First-principles data

Formula, Space group, Theory, Atomic volume [A^3/atom]
Al3ZnTi2, #194, LDA, 14.8
MgRbP, #129, r2SCAN, 26.7